DFT results

compound & system & functional & remark & isotropic ¹⁷O hyperfine coupling [MHz] & principal ¹⁷O hyperfine value (smallest in size) [MHz] & principal ¹⁷O hyperfine value (middle in size) [MHz] & principal ¹⁷O hyperfine value (largest in size) [MHz] \\
\hline
InGaZnO4 (amorphous, low density, 4.75 g/cm³) & O atom (neighbours Zn at 1.79 Å (which has 3 O), Ga at 1.87 Å (4 O), In at 2.39 Å (6 O); 3.52 Å from the defect) at an O vacancy (charge +1; the missing O was bonded to 1 In, 1 Ga and 2 Zn; nearest metals Zn at 2.1 Å, Ga at 2.2 Å, In at 2.4 Å, Zn at 2.9 Å and Zn at 2.9 Å) & HSE06 on r2SCAN geometries & not checked against measurements; a learned potential made the glass; this form is never the stable one in HSE06 & -20.2 & -12.6 & -12.7 & -35.2 \\